Crystal  System  Method  Remark  Zn 2p3/2 BE (vs. E_vac of the adsorbate-free surface, one-point calibration to experiment) [eV]
pristine am-InGaZnO4 surface  surface Zn atom (bonded to 3 O, and to Cl of the adsorbate; 1.6 Å below the adsorbate-free surface's top heavy atom) beside intact adsorbed ZnCl2, at a coverage of 0.86/nm²  r2SCAN ΔSCF on r2SCAN+rVV10 geometries  its lab check passed, but had no case like this; one small patch, and a learned potential made the glass; its calibration, in a metal, may not carry over  1027.81
hydroxylated (0001) surface of wurtzite ZnO with 5.6 bridging OH groups per nm²  surface Zn atom (bonded to 3 O, and to Cl of the adsorbate; 1.4 Å below the adsorbate-free surface's top heavy atom; one of 3 alike) beside reacted BCl3 (split into BCl (on O) and 2 × Cl (on Zn)), at a coverage of 0.92/nm²  r2SCAN ΔSCF on r2SCAN+rVV10 geometries  its lab check passed, but had no case like this; the slab has an unscreened polarization field; the slab's own field lowers the top's lines by roughly 0.2 eV against the substrate's; its calibration, in a metal, may not carry over; other products may be lower  1024.52